DFT results

Calculations on P4/mbm RbAlF4(001) on P63mc ZnO(10-10) with r2SCAN+rVV10 yield a W_sep of 0.291 J/m^2, a d_min (film–substrate) of 2.80 Å and an interfacial dipole shift of -0.758 eV.

With r2SCAN+rVV10, we obtain for Fm-3m Pd(110) on R-3 TiNb3O6(10-11) a d_min (film–substrate) of 2.11 Å and an interfacial dipole shift of 0.402 eV.

With r2SCAN+rVV10, we obtain for hexagonal BaAg₅ (101̄0)/cubic YSb (100) a W_sep of 1.09 J/m^2, a d_min (film–substrate) of 2.64 Å and a junction contact potential of 0.0573 eV.

With r2SCAN+rVV10, we obtain for tetragonal W₂B (001)/hexagonal NiSb (101̄1) a W_sep of 3.97 J/m^2, a d_min (film–substrate) of 2.37 Å and a junction contact potential of 0.609 eV.

With DFT-r2SCAN, we obtain for Hf₅N₈Sc₃ (No. 166) a D_calc of 10.30 g/cm³, a formation energy ΔE_cp relative to the most competing phases of 1 meV per atom, an E_coh of 7.20 eV per atom and a DOS at the Fermi level of 0.23 per eV per atom.

Calculations on fluorite-type NiSi₂ (110)/γ-Sr₂GeSe₄ (100) with r2SCAN+rVV10 yield a d_min (film–substrate) of 2.51 Å and an interfacial dipole shift of 1.35 eV.

With r2SCAN+rVV10, we obtain for hexagonal AuSn (101̄0)/rhombohedral LaCuO₂ (112̄0) (remark: this method failed a lab check: work of separation) a W_sep of 0.824 J/m^2.

With r2SCAN+rVV10, we obtain for Fm-3m Pt(110) on R3m RbIO3(11-20) (remark: this method failed a lab check: work of separation) a W_sep of 0.898 J/m^2.

With r2SCAN+rVV10, we obtain for hexagonal Na₃P (0001)/hexagonal MoSe₂ (0001) a W_sep of 0.393 J/m^2, a d_min (film–substrate) of 2.98 Å and an interfacial dipole shift of -1.53 eV.

With r2SCAN+rVV10, we obtain for fcc Al (100)/cubic KHgF₃ (100) a d_min (film–substrate) of 1.70 Å and an interfacial dipole shift of 0.0841 eV.

With r2SCAN+rVV10 with HSE06 band edges, we obtain for rhombohedral AlF₃ (011̄2) with an orthorhombic ScSi (001) overlayer (remark: this method failed a lab check: a barrier's change between two metals on one substrate) an n-type barrier height of 1.89 eV and a p-type barrier height of 8.86 eV.

Calculations on fluorite-type BaF₂ (110) covered by Ti (0001) with r2SCAN+rVV10 with HSE06 band edges yield an n-type barrier height of 1.60 eV.

Calculations on the tetragonal K₂PtCl₄ (100)/trigonal MgI₂ (0001) heterojunction with r2SCAN+rVV10 with HSE06 band edges yield a ΔE_v (K₂PtCl₄ relative to MgI₂) of 1.21 eV and a ΔE_c (K₂PtCl₄ relative to MgI₂) of 0.141 eV.

Calculations on Fm-3m HoTe(100) on F-43m ZnSe(110) with r2SCAN+rVV10 (remark: this method failed a lab check: work of separation) yield a W_sep of 0.454 J/m^2.

With r2SCAN+rVV10 with HSE06 band edges, we obtain for monolayer MoSi₂N₄ stacked on monolayer PbFI a ΔE_c (MoSi₂N₄ relative to PbFI) of 0.611 eV.

With r2SCAN+rVV10 with HSE06 band edges, we obtain for the trigonal ZrSe₂ (0001)/orthorhombic RuP₂ (010) heterojunction a ΔE_v (ZrSe₂ relative to RuP₂) of 0.409 eV and a ΔE_c (ZrSe₂ relative to RuP₂) of 0.208 eV.